DFT results

| formula | space group | system | functional | remark | result |
|---|---|---|---|---|---|
| YCdAsO | P4/nmm | on the lattice of YZnAsO | LDA | - | hole effective mass (harmonic mean over directions) 0.279 m_e |
| Al1 Cd2 N1 S2 | Cmc2_1 | - | r²SCAN | - | hole effective mass (harmonic mean over directions) 0.762 m_e |
| γ-tungsten trioxide | - | +4.5% shear strain between [010] and [001] | PBEsol | - | hole effective mass (harmonic mean over directions) 1.763 m_e; strain energy per atom 4.605 meV atom⁻¹; shear stress 2.467 GPa |
| C4H6 | C2/m | - | LDA | doubtful | hole effective mass (harmonic mean over directions) 1.296 m_e |